First-principles data

[hybrid DFT (HSE06)] LaAlSnS4 (space group P21): calculated least direct gap = 3.33 eV, calculated band gap with spin-orbit coupling = 2.99 eV
[hybrid DFT (HSE06)] Cl2HLi (space group No. 31): calculated least direct gap = 7.03 eV, density = 1.65 g/cm³